Calculated properties

| Compound | Case | Functional | Remark | Result |
|---|---|---|---|---|
| otherwise H-covered Si(110) | band of the Si-H stretch of SiH bonded to three Si (mixed with the Ge-H stretch of GeH3 bonded to Si; 2 modes per cell) at the reacting site before the step GeH3* → GeH* + H2(g) (at two bonded surface atoms (Si-GeH3 and Si-H)), 1.3 nm² cell | PBEsol | not checked against measurements; rough, from few k-points | integrated IR absorption intensity per cell, summed over both in-plane polarisations 370 km/mol |
| α-cristobalite SiO₂(101) slab bearing 4.9 single silanols (≡Si-OH) per square nanometer of surface | band of the rock of CH3 bonded to Si (the highest in wavenumber of 4 such; one mode per cell) at the reacting site after the step O-H* + SiMe3Cl → O-SiMe2Cl* + CH4, in-plane cell area of 1.6 nm² | PBEsol | not checked against measurements; the product may have lower forms | integrated IR absorption intensity per cell, polarised along the surface normal 4.4 km/mol |